Calculated properties

When a thin film exposing the (001) face of Ta₂NbGe₄Si₂ (about 13 Å thick (on the ordered crystal's own axes), with V for the outermost Ge) is calculated with PBEsol, the work function φ is 5.1 eV.
When La₄BiSb (100) (I4mm) (4.7 Å film) is calculated with PBE, the work function φ is 2.8 eV.
When the (100) surface of Y2Ni2Al (Immm) (6.2 Å film) is calculated with AM05, the work function φ is 3.0 eV.
When a (110) slab of chromium disulfide (CrS₂) (I4̄2d) (5.4 Å film) is calculated with LDA, the work function φ is 5.7 eV.